First-principles data

[r²SCAN+D4] monoclinic S4I (space group P2/c), anion: I: energy of hydrolysis to HI = 0.76 eV per H₂O
[r2SCAN] trigonal NaCu4S4 (space group P-3m1): volume = 16.8 Å³/atom